DFT results

[HSE06] ZnSnP2O7 (space group P-1): calculated energy gap = 5.0 eV
[HSE06] AsIrO4 (space group No. 109): calculated energy gap = 0.4 eV
[GW (G₀W₀@HSE06)] ZnIn2SnSb4 (space group I-42m): calculated energy gap = 0.4 eV
[HSE06] AuCdRbS2 (space group No. 13): calculated energy gap = 3.0 eV; vs observed: AuCdRbS2 (orthorhombic): band gap = 2.81 eV
[HSE06] C7H6CuIN4 (space group No. 2): calculated energy gap = 2.5 eV
[r2SCAN] AgNi2S4 (space group No. 227): calculated energy gap = 0.0 eV
[HSE06] C14H19NO2 (space group P21): calculated energy gap = 4.3 eV
[r2SCAN] Au2Sr3Zn9 (space group No. 71): calculated energy gap = 0.0 eV